r2SCAN+rVV10 with HSE06 band edges gives a Cu3VSe4(100)/SrTiO3(100) junction a valence band offset Ev(Cu3VSe4) − Ev(SrTiO3) of 1.50 eV and a conduction band offset Ec(Cu3VSe4) − Ec(SrTiO3) of -0.144 eV. r2SCAN predicts that NiTi2Zr (space group Cmcm, #63) has a computed energy gap of 0.00 eV. r2SCAN+rVV10 gives CaB2O4(001)/As2Se3(010) a W_sep of 0.341 J/m², a smallest cross-interface atomic separation of 2.98 angstrom and an interfacial dipole shift of -0.244 eV. r2SCAN+rVV10 gives BaS(100)/BaSiO3(001) a W_sep of 0.817 J/m², a smallest cross-interface atomic separation of 2.64 angstrom and an interfacial dipole shift of 0.903 eV. r2SCAN+rVV10 with HSE06 band edges predicts that a KPrS2(0001)/Ge(110) junction, lattice match 2 (remark: 4f levels left out) has a valence band offset Ev(KPrS2) − Ev(Ge) of -0.447 eV and a conduction band offset Ec(KPrS2) − Ec(Ge) of 1.96 eV. r2SCAN+rVV10 with HSE06 band edges gives monolayer InOBr stacked on monolayer SnS (remark: this method failed a lab check: barrier for holes) a valence band offset Ev(SnS) − Ev(InOBr) of 2.79 eV. an optimally tuned hybrid (PBE-based) gives fergusonite NbYO4 a tuned fraction of short-range exact exchange of 23.8 % and a mean-square spread of the Wannier orbital chosen for optimal tuning of 1.10 Å². r2SCAN+rVV10 with HSE06 band edges predicts that a Na2Se(110)/Ca3AsN(100) junction has a valence band offset Ev(Na2Se) − Ev(Ca3AsN) of -3.32 eV and a conduction band offset Ec(Na2Se) − Ec(Ca3AsN) of -2.01 eV.